Task: estimate the r²SCAN result for Ca2SiGeO6 in Fm-3m, cubic (same cell size and shape as Sr2SiGeO6).
Answer: average nearest-neighbor distance 1.991 Å and avg. NN distance at the Ca site (12 neighbors) 2.637 Å

Task: estimate the mTASK result for Mg2ZnAs2 in P3m1, trigonal (under biaxial strain of -2.25% in the (0001) plane, other dimensions fixed).
Answer: computed band gap 1.88 eV

Q: What does GGA-PBEsol give for Ba2SrPbPt2O6 in Cm, monoclinic?
A: The volume per atom is 16.2 Å^3/atom.

Task: estimate the EAM (force field) result for Co3Pt6Cu2Ni in C2/m, monoclinic.
Answer: VRH shear modulus G 59.40 GPa, Young's modulus (Voigt–Reuss–Hill average) 163.1 GPa, highest phonon frequency at q = 0 for the cell used in the calculation 250.6 cm-1, formation energy referenced to the R-3m phases of CoPt2Cu and CoPt2Ni 1.097 meV/atom, Hill-averaged Poisson ratio 0.373 and vL (polycrystal) 4.216 km s⁻¹

Q: What does GGA-PBEsol give for Ta8Al in I4/mmm, tetragonal (-0.5% (001) biaxial strain)?
A: The computed band gap is 0.00 eV.

Q: What does r²SCAN give for In2SnPb in I-4m2 (+2% uniaxial strain along [010]) (remark: doubtful)?
A: The average Fermi velocity is 10.05 10⁵ m/s and the elastic strain energy is 0.814 meV/atom.

Q: What does HSE give for Li3Ru in P6_3/mmc, hexagonal (remark: doubtful)?
A: The heat of formation is 0.40 eV per atom.

Q: What does r²SCAN+D4 give for Li3H3P2 in Pm (remark: doubtful; without LO-TO splitting)?
A: The highest-frequency Γ mode without LO–TO splitting is 2354 cm-1.